Simulation summary

We ran DFT-r2SCAN on Ca3In2P4 (space group Pnnm) (temp. 600 K) and found that its wavenumber below which modes carry 50% of the heat in a polycrystal with 100 nm grains is 51 1/cm and its wavenumber below which modes carry 90% of the heat in a polycrystal with 100 nm grains is 218 1/cm.
When ordered Ba0.5Ca0.5F (space group R-3m) (temp. 300 K) is calculated with DFT-r2SCAN, the wavenumber below which modes carry 50% of the heat in a polycrystal with 100 nm grains is 57 1/cm and the wavenumber below which modes carry 90% of the heat in a polycrystal with 100 nm grains is 113 1/cm.
When B2Ca3N4 (space group Pnnm) (temp. 300 K) is calculated with DFT-r2SCAN, the wavenumber below which modes carry 50% of the heat in a polycrystal with 100 nm grains is 72 1/cm and the wavenumber below which modes carry 90% of the heat in a polycrystal with 100 nm grains is 308 1/cm.
When AlCa2O6Sb (space group P2_1/c) (temp. 600 K) is calculated with DFT-r2SCAN, the wavenumber below which modes carry 50% of the heat in a polycrystal with 100 nm grains is 99 1/cm and the wavenumber below which modes carry 90% of the heat in a polycrystal with 100 nm grains is 448 1/cm.
When Cr8Cu3S16Sn (space group R3m) (temp. 300 K) is calculated with DFT-r2SCAN, the wavenumber below which modes carry 50% of the heat in a polycrystal with 100 nm grains is 68 1/cm and the wavenumber below which modes carry 90% of the heat in a polycrystal with 100 nm grains is 158 1/cm.
We ran r2SCAN+rVV10 on GdGeKS4 (space group P2_1) (temp. 600 K) and found that its wavenumber below which modes carry 50% of the heat in a polycrystal with 100 nm grains is 35 1/cm and its wavenumber below which modes carry 90% of the heat in a polycrystal with 100 nm grains is 129 1/cm.
We ran DFT-r2SCAN on CuOP2Y2 (space group C2/m) (temp. 600 K) and found that its wavenumber below which modes carry 50% of the heat in a polycrystal with 100 nm grains is 60 1/cm and its wavenumber below which modes carry 90% of the heat in a polycrystal with 100 nm grains is 229 1/cm.
When B4CuHo2O10 (space group P2_1/c) (temp. 600 K) is calculated with DFT-r2SCAN, the wavenumber below which modes carry 50% of the heat in a polycrystal with 100 nm grains is 85 1/cm and the wavenumber below which modes carry 90% of the heat in a polycrystal with 100 nm grains is 783 1/cm.